K3GeTe3 (space group C2/c)
functional: r²SCAN+rVV10
formation energy: -0.95 eV atom⁻¹